We ran r²SCAN+rVV10 on the potassium indium telluride KIn3Te5 (space group P2_13) and found that its atomic volume is 35.9 Å³ per atom.
We ran HSE06 on BaLaBeO3F (space group P-6m2) and found that its theoretical min. direct gap is 3.91 eV.